Simulation summary

Within LDA, F6 Hg1 K1 Li1 Rb1 (F-43m, cubic) is found to have a N(E) within ~0.4 eV of E_F of 0.452 states/eV per atom, a G_VRH of 26.51 GPa, a VRH Young's modulus of 69.54 GPa, a max. Γ phonon freq. (computed cell) of 477.6 cm-1, an isotropic Poisson ratio (VRH) of 0.312 and a polycrystalline longitudinal sound velocity of 4.250 km s⁻¹.
Within HISS, Cu2 Mo1 Nb3 Ni2 (P4mm, tetragonal) is found to have a N(E) within ~0.4 eV of E_F of 0.610 states/eV per atom.
Within HISS, Ir2 Ni3 Pt2 (C2/m, monoclinic) is found to have a N(E) within ~0.4 eV of E_F of 0.399 states/eV per atom, a spin polarization near the Fermi level of 1.49 % and a maximum local spin moment of 1.384 Bohr magnetons.
Within PBEsol, a neutral Vac_Mo center (site 5 of 5) in Mo12 Pt1 Si3 (Pmmm, orthorhombic) (32-atom supercell) is found to have a N(E) within ~0.4 eV of E_F of 0.614 states/eV per atom.
Within HSEsol, an As_Se center (site 3 of 4) in ordered Hf0.75Ti0.25Se2 (P2/m, monoclinic) (12.5% As substitution) is found to have a N(E) within ~0.4 eV of E_F of 0.180 states/eV per atom.
Within r²SCAN+rVV10, ordered PtSSe0.8Te0.2 (P3m1, trigonal) is found to have a N(E) within ~0.4 eV of E_F of 0.231 states/eV per atom.
Within HLE17, Au4 Pd1 Y1 (R3m, rhombohedral) is found to have a N(E) within ~0.4 eV of E_F of 0.439 states/eV per atom.
Within HSE06, a neutral As_B center (site 2 of 4) in ordered In0.25Al0.75BAs2 (Cm, monoclinic) (48-atom supercell) is found to have a N(E) within ~0.4 eV of E_F of 0.056 states/eV per atom.
A Lu_Sc center in La1 Sc2 Zn1 (P4/mmm, tetragonal) (1 in every 16 substituted) was studied in r²SCAN+SOC, where its N(E) within ~0.4 eV of E_F equals 1.126 states/eV per atom.
An Au_Cu center (site 4 of 4) in Cu7 Pt4 Rh1 (P-3m1, trigonal) (14.3% Au substitution) was studied in LDA, where its N(E) within ~0.4 eV of E_F equals 0.602 states/eV per atom.
A neutral Sc-on-Pd antisite (site 4 of 5) in Sc3Pd12Sb (P4/mmm) (32-atom cell) was studied in r²SCAN+D3(BJ)-ATM, where its N(E) within ~0.4 eV of E_F equals 0.310 states/eV per atom.
Within HSE06, a neutral Bi_i center in Bi1 Sb1 Zr6 (Pm-3, cubic) (32-atom supercell) is found to have a N(E) within ~0.4 eV of E_F of 0.830 states/eV per atom.
A Te_Sb center (site 1 of 2) in ordered Cs0.5Rb0.5CdSb (P4mm, tetragonal) (1 in every 8 substituted) was studied in r²SCAN, where its N(E) within ~0.4 eV of E_F equals 0.090 states/eV per atom.
Within r²SCAN+rVV10, Nb2 Pt1 (P4/nmm, tetragonal) is found to have a N(E) within ~0.4 eV of E_F of 0.795 states/eV per atom.
ordered Sn0.5Ge0.25Si0.25 (P-3m1, trigonal) was studied in r²SCAN, where its N(E) within ~0.4 eV of E_F equals 0.212 states/eV per atom.
Au1 In1 Ni2 (Fm-3m, cubic) was studied in r²SCAN, where its N(E) within ~0.4 eV of E_F equals 0.602 states/eV per atom.
A P_S center in 2H-NbS2 (6.25% P substitution) was studied in GFN1-xTB (tight binding) (remark: doubtful: it relaxed to a cell whose proportions differ from the given one's by over 8%), where its N(E) within ~0.4 eV of E_F equals 0.924 states/eV per atom.
Y substituting for Sc in LaScZn4 (F-43m) (1 in 4) was studied in vdW-DF2, where its N(E) within ~0.4 eV of E_F equals 0.681 states/eV per atom.
Within PBEsol, a Hf_V center in C15 TaV2 (1 in every 16 substituted) is found to have a N(E) within ~0.4 eV of E_F of 1.214 states/eV per atom.
Within PBEsol, Cu4 S3 Tl1 (P4/mmm, tetragonal) is found to have a N(E) within ~0.4 eV of E_F of 0.462 states/eV per atom.
A Pb_Al center in Al1 Cu7 (Fm-3m, cubic) (1 in every 4 substituted) was studied in HSE06, where its N(E) within ~0.4 eV of E_F equals 0.214 states/eV per atom.
Within TM, ordered RuGe0.5Si0.5 (Fm-3m, cubic) is found to have a N(E) within ~0.4 eV of E_F of 0.186 states/eV per atom.
N substituting for S (site 2 of 2) in La8As3PS4 (R-3m) (1 in 8) was studied in HSE06, where its N(E) within ~0.4 eV of E_F equals 0.290 states/eV per atom.
Within SCAN+rVV10, La5 Si2 Te1 (Fmmm, orthorhombic) is found to have a N(E) within ~0.4 eV of E_F of 1.115 states/eV per atom.